First-principles data

- 4H-SiC in P63mc, W on C's site, 4H polytype, hexagonal (h) C site, charge +3, 1 unpaired electron, W relaxed off the site, like an interstitial beside a vacancy, no free-carrier scattering, averaged over directions: HSE06 (partly with r²SCAN force constants) + T-matrix and Boltzmann transport (remark: the same calculation in r2SCAN missed its lab check on dopants that give free carriers; the defect's scattering is probably a little low; leaves out scattering by the defect's spin or reorientation; from a small supercell, whose images affect the defect strongly) threshold defect concentration (10% decrease in lattice thermal conductivity κ_lat, 300 K) 6e+17 cm^-3, threshold defect concentration (50% decrease in lattice thermal conductivity κ_lat, 300 K) 1.1e+19 cm^-3